First-principles data

crystal	functional	magnitude of the SO2 adsorption energy [kJ/mol]	magnitude of the N2O adsorption energy [kJ/mol]	theoretical density [g/cm³]	diameter of the largest free sphere (Df) [Å]
Ni(bipyridine)[Pt(CN)4]	PBE-D4	68.5	28.8	1.41	3.9